Computed values

[SCAN+rVV10] MgAs3P (Pc) (remark: doubtful: it includes the strain energy of another functional's geometry): energy relative to the composition-weighted average of MgP4 and MgAs4 in their P21/c forms = 24.88 meV/atom